bare Mo(110) surface, reaction Hf(NMe2)4 → C8H23HfN4* + H* (by C-H scission; Hf(NMe2)4 = tetrakis(dimethylamido)hafnium) at a full inhibitor layer of (dimethylamino)trimethylsilane (bound by SiMe3(NMe2) → SiC5H14N* + ½ H2; 2.0 per nm²), supercell area of 1.54 nm²
functional: r2SCAN+rVV10
remark: an unconfirmed saddle; the inhibitors move aside, over an unknown barrier
QTAIM charge of the reacting Mo atom at the transition state: 0.20 e
QTAIM charge of the reacting C atom at the transition state: 0.24 e
QTAIM charge of the reacting H atom at the transition state: -0.22 e